R-3m NaErS2(0001) on Pmn21 AgCd2GaS4(010) was studied in r2SCAN+rVV10, where its work of separation (WoS) equals 0.649 J m-2, its shortest interfacial contact distance equals 2.73 Å and its interfacial dipole energy equals -3.14 eV.
the GaAs1−xPx (x = 0.3125)/MgS heterojunction, (110) orientation, at the in-plane lattice constant of GaAs was studied in HSE06 + SOC (remark: this method failed a lab check: barrier for electrons), where its conduction band offset ΔEc (positive if lower in GaAs0.6875P0.3125) equals 0.451 eV.
Zr in Al at 600 K was studied in DFT-r2SCAN, where its solute misfit volume equals 9.44 Å³.
Within r2SCAN+rVV10 with HSE06 band edges, ScOBr on HfS3 is found to have a conduction band offset ΔEc (positive if lower in HfS3) of 1.32 eV.
Ni3Si(100)/ThCl4(101) was studied in r2SCAN+rVV10, where its shortest interfacial contact distance equals 2.24 Å and its interfacial dipole energy equals 0.170 eV.
Within r2SCAN+rVV10 with HSE06 band edges, PtO2(010)/Mg2Si(110) is found to have a valence band offset ΔEv (positive if lower in Mg2Si) of -0.977 eV and a conduction band offset ΔEc (positive if lower in Mg2Si) of 0.598 eV.
P212121 Ag2GeO3(010) on P3221 SiO2(10-10) was studied in r2SCAN+rVV10, where its shortest interfacial contact distance equals 1.63 Å and its interfacial dipole energy equals -2.29 eV.
Within r2SCAN+rVV10, Pm-3m ErMg(111) on Fm-3m PtIn2(111) is found to have a work of separation (WoS) of 2.61 J m-2, a shortest interfacial contact distance of 2.72 Å and a contact potential across the interface of -1.46 eV.
tetragonal ZrO2(100)/hexagonal GaN(11-20) was studied in r2SCAN+rVV10 with HSE06 band edges, where its valence band offset ΔEv (positive if lower in GaN) equals -1.99 eV and its conduction band offset ΔEc (positive if lower in GaN) equals 0.504 eV. Experimentally, the interface of GaN with ZrO2 has a valence band offset of 1 eV (GaN's edge is the higher, film, ZrO2 by atomic layer deposition, XPS) and a conduction band offset of 1.2 eV (ZrO2's edge is the higher, film, ZrO2 by atomic layer deposition, XPS).
Within r2SCAN+rVV10 with HSE06 band edges, C2/c Ta2O5(100) on Pbcn MgNb2O6(100) is found to have a valence band offset ΔEv (positive if lower in MgNb2O6) of -0.128 eV and a conduction band offset ΔEc (positive if lower in MgNb2O6) of -0.624 eV.
Within r2SCAN+rVV10, Immm RbO(001) on Pnma CaZrO3(001) is found to have a work of separation (WoS) of 0.256 J m-2, a shortest interfacial contact distance of 3.14 Å and an interfacial dipole energy of -0.442 eV.
TmNiSb(110)/CuGaSe2(110) was studied in r2SCAN+rVV10 with HSE06 band edges (remark: 4f levels left out), where its valence band offset ΔEv (positive if lower in CuGaSe2) equals 0.555 eV and its conduction band offset ΔEc (positive if lower in CuGaSe2) equals -0.426 eV.
Within r2SCAN+rVV10, P63/mmc MoSe2(0001) on Pnma Mg2SiO4(100) is found to have a work of separation (WoS) of 0.462 J m-2, a shortest interfacial contact distance of 2.69 Å and an interfacial dipole energy of -0.0164 eV.
Rh(111)/CaMoO4(112) was studied in r2SCAN+rVV10 with HSE06 band edges, where its electron Schottky barrier equals 1.00 eV.
Fm-3m Pd(100) on Pbcn MgTe2O5(110), fit 2 was studied in r2SCAN+rVV10 (remark: this method failed a lab check: work of separation), where its work of separation (WoS) equals 0.936 J m-2.
Within r2SCAN+rVV10 with HSE06 band edges, Cm ScAl3N4(010) [wurtzite (11-20)] on I4/mmm Bi2O2Se(112) is found to have a valence band offset ΔEv (positive if lower in Bi2O2Se) of -0.897 eV and a conduction band offset ΔEc (positive if lower in Bi2O2Se) of 3.19 eV.